Simulation summary

crystal & symmetry & functional & result \\
\hline
YGa$_{4}$Al & #51 & OFR2 & N(E) within ~0.4 eV of E$_{F}$ 0.363 states/eV per atom \\
Co$_{2}$ZrSi$_{2}$ & #139 & PBEsol+DMFT & largest long-lived d-shell local moment in the paramagnetic state 0.125 μ_B; largest equal-time local magnetic moment of any d shell 1.354 μ_B; QP mass enhancement 1.229 \\